[TiF(OH)3(H2O)2](aq) (distorted O_h, singlet) → [TiF(OH)3(H2O)](aq) (TBP, singlet) (balanced by liquid water) was studied in LC-ωPBE-D3(BJ)/SMD//B3LYP-D4 with no outer waters (remark: not checked against measurements), where its standard Gibbs energy change at 25 °C equals -10.2 kJ/mol.